DFT results

Within r²SCAN, Cu substituting for Si at the Σ5 (210)[001] symmetric tilt grain boundary in fluorite NiSi2 (substituting for Si 2.0 Å from the boundary plane, one solute atom per 1.30 nm²) (remark: not checked against measurements) is found to have a segregation energy from a substitutional site in bulk NiSi2 (negative if bound) of 0.30 eV.